{"formula": "MgHfGa6", "sg": "No. 123", "xc": "MACE-MPA-0 (machine-learned potential)", "E_form [eV/atom]": -0.21}
{"formula": "Hf2ZrGa3Al6", "sg": "Fmmm", "xc": "LDA", "remark": "doubtful: it includes the strain energy of another functional's geometry", "E_form [eV/atom]": -0.48}
{"formula": "Sn2SSeTe2", "sg": "No. 5", "xc": "PBEsol", "E_form [eV/atom]": -0.18}
{"formula": "InBr2I", "sg": "No. 12", "xc": "r2SCAN", "remark": "doubtful: it includes the strain energy of another functional's geometry", "E_form [eV/atom]": -0.55}
{"formula": "BaMgSi", "sg": "No. 129", "xc": "LAK", "E_form [eV/atom]": -0.40}
{"formula": "ZrCu2Ga", "sg": "No. 123", "xc": "optB86b-vdW", "E_form [eV/atom]": -0.19}
{"formula": "Sn5Pb4Si", "sg": "R3m", "xc": "rSCAN", "E_form [eV/atom]": 0.16}
{"formula": "stannite Cu2HgGeS4", "sg": "I-42m", "xc": "LDA", "remark": "doubtful: it includes the strain energy of another functional's geometry", "E_form [eV/atom]": -0.39}
{"formula": "Pb2SiGeC2", "sg": "No. 156", "xc": "rev-vdW-DF2", "remark": "doubtful: it includes the strain energy of another functional's geometry", "E_form [eV/atom]": 0.77}
{"formula": "Na2PtP2", "sg": "No. 63", "xc": "LDA", "E_form [eV/atom]": -0.46}
{"formula": "Mg2CdHgSe4", "sg": "I-4", "xc": "AM05", "E_form [eV/atom]": -0.82}
{"formula": "Ag2HfSe3", "sg": "No. 44", "xc": "r2SCAN", "E_form [eV/atom]": -0.70}
{"formula": "TiPt2S2Se4", "sg": "No. 156", "xc": "HSE06", "remark": "doubtful: it includes the strain energy of another functional's geometry", "E_form [eV/atom]": -0.75}
{"formula": "Cs3KH4", "sg": "Pm-3m", "xc": "r2SCAN+D3(BJ)", "E_form [eV/atom]": -0.27}
{"formula": "ZnMg3SeTe3", "sg": "No. 25", "xc": "PBEsol", "E_form [eV/atom]": -0.77}
{"formula": "ZrTaSn", "sg": "No. 129", "xc": "PET-MAD-S 1.6 (machine-learned potential)", "E_form [eV/atom]": -0.40}